DFT results

H-terminated Si(110) (apart from the reaction site), band of the Si-H stretch of SiH bonded to three Si (mixed with the antisymmetric Ge-H stretch of GeH3 bonded to Ge; 2 modes per cell) at the reacting site after the step Ge2H6(g) → GeH3* + GeH3* (at two bonded surface atoms (bare Ge and bare Ge)), 1.3 nm² cell by rev-vdW-DF2 (remark: not checked against measurements; the product may have lower forms) → infrared band strength per cell for out-of-plane polarisation 4.7 km/mol